First-principles data

According to Tersoff (force field), SC16 GaAs(110) surface (slab thickness = 4.9 Å) (remark: doubtful: the cells may differ in a second way, such as a distortion that only some of them made, so their differences needn't come from the stated change) has a γ_surf of 0.76 J/m2. As measured, GaAs (F-43m) has a surface energy of 0.76 J/m² (single crystal, (110) face, double cantilever beam). According to SCAN, TaSe2 [P63/mmc] (remark: doubtful) has a density of states within about 0.4 eV of the Fermi energy of 0.625 states/eV per atom. At the LDA level, a (010) slab of zuktamrurite (FeP₂) (slab thickness = 11.2 Å) (remark: doubtful) shows an E_vac − E_VBM of 5.44 eV. According to HSE06@PBE, an isolated sheet of Mg₃ICl₅ [P31m] (1L) has a computed electronic band gap of 6.15 eV.